DFT results

According to r2SCANh, Th3Ir2Ga2 in Immm has a calculated bandgap of 0.00 eV.

According to PBEsol, a (02-21)-oriented LaMoN3 surface in No. 161 has a surface energy of 1.36 J/m^2.

According to r²SCAN, Nb3CrFe3Co3Ge2 in P3m1 has a B_0 of 141 GPa.

According to r²SCAN, Ca2Fe2TaN5 in P21/c has a calculated direct gap E_g^dir of 0.23 eV.

According to r²SCAN, HfFe4Si2 in No. 58 (remark: the magnetic order is undecided) has a maximum magnetic moment on an individual atom of 2.34 Bohr magnetons, a saturation magnetization of 0.00 T, an abs(P(E_F)) of 0.00 % and a min(E_non-FM) − E_FM of -2 meV per magnetic atom.

According to r²SCAN, Mg2Ti3 in P4/nmm has a density ρ of 3.35 g/cm3, a decomposition energy (negative if stable) of 31 meV atom⁻¹, an atomization energy per atom of 3.46 eV per atom and a density of states at the Fermi level of 0.48 per eV per atom.

At the derived from r2SCAN and from AFQMC on cohesion (with the RPA's size correction) level, brizziite (sodium antimonate) shows a volume-normalised AFQMC cohesive energy of 0.323 eV/Å³.

At the HSE06 level, B2O2S in No. 80 shows a calculated bandgap of 5.87 eV.

At the r2SCAN+U level, Sr8YV3O16 in No. 83 shows a B_0 of 125 GPa.

According to r²SCAN, a (10-1)-oriented YMgZrN3 surface in No. 12 has a surface energy of 1.17 J/m^2.

According to r²SCAN, Ba2NiRuTe6 in No. 14 has a maximum magnetic moment on an individual atom of 1.05 Bohr magnetons and a saturation magnetization of 0.00 T.

At the r2SCAN+rVV10 level, Ag2CuSbO4 in No. 14 shows an E_form of -0.89 eV per atom.